Calculated properties

| Crystal | Symmetry | Method | Result |
|---|---|---|---|
| Ba2CaAlSi2 | Ibam, No. 72 | r2SCAN meta-GGA | unsigned quadrupole coupling constant (QCC) of Ca 3.16 MHz; max. NQR freq. (Ca) 0.676 MHz; Al-site V_zz 0.43 ×10²¹ V/m²; EFG asymmetry parameter η at the Al site 0.76; unsigned quadrupole coupling constant (QCC) of Al 1.53 MHz; max. NQR freq. (Al) 0.421 MHz |
| K3Bi3US8 | R-3m, No. 166 | r²SCAN+rVV10 | unsigned quadrupole coupling constant (QCC) of Bi 63.5 MHz; max. NQR freq. (Bi) 9.79 MHz |
| SrAgAlGe2 | I-4m2, No. 119 | r2SCAN meta-GGA | unsigned quadrupole coupling constant (QCC) of Ge 41.2 MHz; max. NQR freq. (Ge) 6.67 MHz |
| Pd2InGe | P2_1/m, No. 11 | r2SCAN meta-GGA | unsigned quadrupole coupling constant (QCC) of In 154 MHz; max. NQR freq. (In) 25.4 MHz; Ge-site V_zz -7.42 ×10²¹ V/m²; EFG asymmetry parameter η at the Ge site 0.38; unsigned quadrupole coupling constant (QCC) of Ge 35.1 MHz; max. NQR freq. (Ge) 5.79 MHz |
| Mg2AuBi | P4/mmm, No. 123 | r2SCAN meta-GGA | unsigned quadrupole coupling constant (QCC) of Bi 225 MHz; max. NQR freq. (Bi) 37.5 MHz |
| BaAsN | C2/m, No. 12 | r²SCAN+rVV10 | unsigned quadrupole coupling constant (QCC) of As 184 MHz; max. NQR freq. (As) 92.6 MHz; N-site V_zz -8.81 ×10²¹ V/m²; EFG asymmetry parameter η at the N site 0.17; unsigned quadrupole coupling constant (QCC) of N 4.36 MHz; max. NQR freq. (N) 3.45 MHz |
| BaCeCuS3 | Cmcm, No. 63 | r²SCAN+rVV10 | unsigned quadrupole coupling constant (QCC) of Cu 9.94 MHz; max. NQR freq. (Cu) 5.00 MHz |
| Sc12Co6Si | Im-3, No. 204 | r2SCAN meta-GGA | unsigned quadrupole coupling constant (QCC) of Co 60.7 MHz; max. NQR freq. (Co) 12.4 MHz; Si-site V_zz 0.00 ×10²¹ V/m² |
| Ni2Pt2Cu | Immm, No. 71 | r2SCAN meta-GGA | unsigned quadrupole coupling constant (QCC) of Cu 16.5 MHz; max. NQR freq. (Cu) 8.27 MHz |
| ZnInAlTe4 | I-4, No. 82 | r²SCAN+rVV10 | unsigned quadrupole coupling constant (QCC) of In 6.57 MHz; max. NQR freq. (In) 1.10 MHz; Al-site V_zz 0.089 ×10²¹ V/m²; EFG asymmetry parameter η at the Al site 0.00; unsigned quadrupole coupling constant (QCC) of Al 0.316 MHz; max. NQR freq. (Al) 0.095 MHz |
| NaTl2InBr6 | R-3 | r²SCAN+rVV10 | unsigned quadrupole coupling constant (QCC) of Br 170 MHz; max. NQR freq. (Br) 85.1 MHz |
| Ta3GeB | Cmcm, No. 63 | r2SCAN meta-GGA | unsigned quadrupole coupling constant (QCC) of B 0.336 MHz; max. NQR freq. (B) 0.168 MHz |
| CsNa2PS4 | I-42m, No. 121 | r²SCAN+rVV10 | unsigned quadrupole coupling constant (QCC) of Na 2.86 MHz; max. NQR freq. (Na) 1.43 MHz; P-site V_zz 0.157 ×10²¹ V/m²; EFG asymmetry parameter η at the P site 0.00; S-site V_zz 19.4 ×10²¹ V/m²; EFG asymmetry parameter η at the S site 0.07 |
| Sc2AlB6 | P6/mmm, No. 191 | r2SCAN meta-GGA | unsigned quadrupole coupling constant (QCC) of Al 3.32 MHz; max. NQR freq. (Al) 0.997 MHz; B-site V_zz 0.87 ×10²¹ V/m²; EFG asymmetry parameter η at the B site 0.57; unsigned quadrupole coupling constant (QCC) of B 0.849 MHz; max. NQR freq. (B) 0.447 MHz |
| Ca2InBi2 | P6_3/mmc, No. 194 | r²SCAN+rVV10 | unsigned quadrupole coupling constant (QCC) of In 101 MHz; max. NQR freq. (In) 16.8 MHz |
| NbCo3In2 | P4/mmm, No. 123 | r2SCAN meta-GGA | unsigned quadrupole coupling constant (QCC) of In 109 MHz; max. NQR freq. (In) 18.1 MHz |
| VCrRh6 | P-6m2, No. 187 | r2SCAN meta-GGA | unsigned quadrupole coupling constant (QCC) of Cr 0.733 MHz; max. NQR freq. (Cr) 0.366 MHz |
| LaV2Ge2 | I4/mmm | r2SCAN meta-GGA | unsigned quadrupole coupling constant (QCC) of V 0.167 MHz; max. NQR freq. (V) 0.036 MHz; Ge-site V_zz 10.9 ×10²¹ V/m²; EFG asymmetry parameter η at the Ge site 0.00; unsigned quadrupole coupling constant (QCC) of Ge 51.5 MHz; max. NQR freq. (Ge) 8.59 MHz |
| CuAsO4 | C2/c | r2SCAN meta-GGA | unsigned quadrupole coupling constant (QCC) of As 18.3 MHz; max. NQR freq. (As) 9.70 MHz |
| Ba5Ta2O9Cl2 | P6_3/mmc, No. 194 | r2SCAN meta-GGA | unsigned quadrupole coupling constant (QCC) of Cl 0.877 MHz; max. NQR freq. (Cl) 0.439 MHz |
| WMoSe3S | P-6m2 | r²SCAN+rVV10 | unsigned quadrupole coupling constant (QCC) of S 9.31 MHz; max. NQR freq. (S) 4.66 MHz |
| MnNiIr2 | P4/mmm | r2SCAN meta-GGA | unsigned quadrupole coupling constant (QCC) of Ni 5.34 MHz; max. NQR freq. (Ni) 2.67 MHz |
| MgSc2I6 | C2/m, No. 12 | r²SCAN+rVV10 | unsigned quadrupole coupling constant (QCC) of Sc 6.25 MHz; max. NQR freq. (Sc) 1.23 MHz |
| Cu6MgO8 | Fm-3m | r2SCAN meta-GGA | unsigned quadrupole coupling constant (QCC) of Mg 1.33 MHz; max. NQR freq. (Mg) 0.391 MHz; O-site V_zz -12.1 ×10²¹ V/m²; EFG asymmetry parameter η at the O site 0.22; unsigned quadrupole coupling constant (QCC) of O 7.50 MHz; max. NQR freq. (O) 2.23 MHz |